Simulation summary

Compound & Case & Theory & Remark & Result \\
\hline
adsorbate-free Al(111) & surface Al atom (bonded to 9 Al, and to Co of the adsorbate; 0.2 Å above the adsorbate-free surface's top heavy atom; one of 3 alike) beside intact adsorbed CoCp(CO)2, surface coverage 0.91 nm⁻² & r2SCAN ΔSCF on r2SCAN+rVV10 geometries & its lab check passed, but had no case like this; partly dissociated, with a bond stretched by over 18% & core-level Al 2p3/2 binding energy (from the Fermi level, calibrated to one measured line) 72.60 eV; core-level Al 2p3/2 binding-energy shift (relative to the substrate's own line) -0.05 eV; initial-state part of the Al 2p3/2 shift (relative to the substrate's own line) -0.05 eV; final-state (screening) part of the Al 2p3/2 shift (relative to the substrate's own line) 0.00 eV \\
clean AlN(10$\bar{1}$0) slab & surface Al atom (bonded to 3 N, and to N of the adsorbate; level with the adsorbate-free surface's top heavy atom) beside reacted SiMe3(NHSiMe3) (split into C5H16NSi2 (on Al and N) and CH3 (on Al)), surface coverage 0.59 nm⁻² & HSE06 ΔSCF on r2SCAN+rVV10 geometries & its lab check passed, but had no case like this; its calibration, in a metal, may not carry over; other products may be lower & core-level Al 2p3/2 binding energy (from the vacuum level of the adsorbate-free surface, calibrated to one measured line) 77.72 eV \\
clean α-Al$_2$O$_3$(0001) surface & surface Al atom (bonded to 3 O, and to N of the adsorbate; 0.4 Å above the adsorbate-free surface's top heavy atom) beside intact adsorbed SiH2(NMe2)2, surface coverage 0.73 nm⁻² & r2SCAN ΔSCF on r2SCAN+rVV10 geometries & its lab check passed, but had no case like this; partly dissociated, with a bond stretched by over 18%; its calibration, in a metal, may not carry over; a bond of the surface opens & core-level Al 2p3/2 binding energy (from the vacuum level of the adsorbate-free surface, calibrated to one measured line) 78.38 eV \\
TiN(111) with a complete NH monolayer at the would-be N positions & Al atom (bonded to 3 C, and to N of the surface) of intact adsorbed AlEt3, surface coverage 1.08 nm⁻² & PBEsol ΔSCF on r2SCAN+rVV10 geometries & its lab check passed, but had no case like this; an idealized termination; its calibration, in a metal, may not carry over; the hole is probably overscreened in this small cell & core-level Al 2p3/2 binding energy (from the Fermi level, calibrated to one measured line) 72.40 eV \\
Si(100)-(2×1):F with F–Si–Si–F dimers & Al atom (bonded to 3 Cl, and to F of the surface) of intact adsorbed AlCl3, surface coverage 0.85 nm⁻² & HSE06 ΔSCF on r2SCAN+rVV10 geometries & its lab check passed, but had no case like this; its calibration, in a metal, may not carry over; at best metastable, as a reacted form is lower & core-level Al 2p3/2 binding energy (from the vacuum level of the adsorbate-free surface, calibrated to one measured line) 81.38 eV \\
fluorinated wurtzite ZnO(10-10), with 11.9 F per nm² & Al atom (in AlCl2; bonded to 2 Cl, and to F and O of the surface) of reacted AlCl3 (split into AlCl2 (on F and O) and Cl (on Zn)), coverage 0.75 per nm² & r2SCAN ΔSCF on r2SCAN+rVV10 geometries & its lab check passed, but had no case like this; the surface is metastable, as it has a lower form; its calibration, in a metal, may not carry over; other products may be lower & core-level Al 2p3/2 binding energy (from the vacuum level of the adsorbate-free surface, calibrated to one measured line) 81.26 eV \\
bare GaAs(110) & Al atom (bonded to O and 2 C, and to As of the surface) of intact adsorbed AlMe2(OiPr), coverage 0.74 per nm² & PBEsol ΔSCF on r2SCAN+rVV10 geometries & its lab check passed, but had no case like this; its calibration, in a metal, may not carry over & core-level Al 2p3/2 binding energy (from the vacuum level of the adsorbate-free surface, calibrated to one measured line) 77.96 eV \\
amorphous Ta2O5 with 4.7 OH per nm² & Al atom (in C4H10Al; bonded to 2 C, and to 2 O of the surface) of the adsorbed product of the step O-H* + AlEt3 → O-AlEt2* + C2H6, coverage 0.79 per nm² & PBEsol ΔSCF on r2SCAN+rVV10 geometries & its lab check passed, but had no case like this; one small patch, and a learned potential made the glass; the surface is metastable, as it has a lower form; its calibration, in a metal, may not carry over; the product may have lower forms & core-level Al 2p3/2 binding energy (from the vacuum level of the adsorbate-free surface, calibrated to one measured line) 76.93 eV \\